PBEsol on HSE06 geometries run on rutile TiO2 (P42/mnm), interstitial H next to interstitial H, charge 0, spin 1, about C1 symmetry, nucleus: Ti with 6 O at 1.99 to 2.04 Å, 5.46 Å from the atom with the most spin (remark: hardly checked against measurements for such a metal; much of the isotropic part may be the PAW potential's error; the orbital term is left out, and may be large) finished: isotropic part of the ⁴⁷Ti hyperfine tensor = 5.66 MHz